Computed values

We ran LAK on r2SCAN geometries on an O atom (bonded to 4 Zn; 3.61 Å from the defect) at an O vacancy holding two H (charge 0; as two H on metals; the missing O was bonded to 1 Ga and 3 Zn; nearest metals Ga at 1.6 Å, Zn at 2.1 Å, Zn at 2.2 Å, Zn at 3.0 Å and Zn at 3.5 Å) in gallium zinc oxide (amorphous, 1 Ga per 5 Zn) (remark: such values missed their lab check; a learned potential made the glass; includes a lasting rearrangement of the glass; the sign means little, as η is near 1) and found that its quadrupole coupling C_Q of ¹⁷O is -1.36 MHz.